DFT results

According to r²SCAN, triclinic SnP2O7 (P-1) has a calculated widest gap near the Fermi level of 5.074 eV and a calculated gap between filled and empty levels of 5.074 eV.
Measurements on ZrO2 (phase not stated) find an electron affinity of 2.07 eV. At the HSE06@PBE level, the monoclinic ZrO2 (010) surface (10.4 Å film) shows an electron affinity of 1.30 eV.
At the GGA-PBEsol level, monoclinic Ge2BiSbTe5 (Cm) shows a lowest optical phonon at the zone centre (negative if imaginary) of -42.65 cm⁻¹.
According to GGA-PBEsol, the cubic ScPdZnAl (110) surface (F-43m) (6.8 Å film) (remark: doubtful: it includes the strain energy of another functional's geometry) has a surface energy of 1.40 J/m².